[hybrid DFT (HSE06)] arsenic vacancy (V_As) close to the interface of indium-terminated InAs(001) with Al2O3, distance into InAs from interface 1 of 5.1 Å, interface 1 being the upper (001) face of InAs with cation termination, against Al2O3, neighbours 4 In (remark: one site in one model; one charge is only metastable; the defect moves or rebonds away from this site; this method missed its lab check; includes rebonding): vertical level above valence band of InAs (charge -2 to -3) = 1.34 eV, relaxation energy after the vertical transition (charge -2 to -3) = 0.29 eV, vertical level above valence band of InAs (charge -3 to -2) = 0.80 eV, relaxation energy after the vertical transition (charge -3 to -2) = 0.25 eV, mass-weighted displacement ΔQ between the charge states (-2/-3) = 20.7 amu^½ Å